Calculated properties

LAK on r²SCAN geometries gives β-Ga2O3 (space group C2/m) doped with 3.2×10²¹ cm⁻³ Sn (8.33% substitution on the Ga sublattice) (periodic supercell, dopant charge state q = 0, site next to 6 O, undoped r2SCAN cell parameters, site point group m, SOC not included) (remark: not checked against measurements; the Fermi level is uncertain) a height of the Fermi level above the conduction band bottom of 1.837 eV.

r2SCAN meta-GGA gives 3C-SiC (space group F-43m) doped with 1.5×10²¹ cm⁻³ Te occupying 3.12% of the C sites (neutral dopants in a periodic supercell, undoped r2SCAN lattice parameters, without SOC) (remark: not checked against measurements) an εF − εc for the undoped host with a jellium background at matched electron concentration of 0.963 eV.

HSE06 on r²SCAN geometries gives InGaZnO4 (R3m) with Zr on 25% of the Zn sites (3.1×10²¹ cm⁻³) (crystal with Ga and Zn in separate layers, periodic array of neutral dopants, at the undoped r2SCAN lattice, no spin-orbit coupling) (remark: not checked against measurements; the Fermi level is uncertain) a height of the Fermi level above the conduction band bottom of 2.736 eV.

r2SCAN meta-GGA predicts that SnO2 (P42/mnm) with F on 1.04% of the O sites (5.7×10²⁰ cm⁻³) (periodic array of neutral dopants, at the undoped r2SCAN lattice, no spin-orbit coupling) (remark: not checked against measurements) has an εF − εc for the undoped host with a jellium background at matched electron concentration of 0.900 eV.